DFT results

With r2SCAN molecular dynamics, we obtain for the recoil ejection of C from the surface of 4H-SiC(0001), with one H on each top Si atom (kick 25° from the outward normal at a random open azimuth to the C atom, which has 4 C-Si bonds to the surface and lies 2.10 Å below the highest atom, 0.98 nm² cell at 0 K, one trajectory after a recoil of 19.69 eV) a spin moment inside the atomic spheres of the carbon at 3.64 fs of 0.00 μB, a spin moment inside the atomic spheres of the carbon at 7.17 fs of 0.00 μB, a spin moment inside the atomic spheres of the carbon at 10.47 fs of 0.22 μB, a spin moment inside the atomic spheres of the carbon at 14.91 fs of 0.64 μB, a spin moment inside the atomic spheres of the carbon at 20.56 fs of 0.66 μB and a spin moment inside the atomic spheres of the carbon at 26.66 fs of 0.78 μB.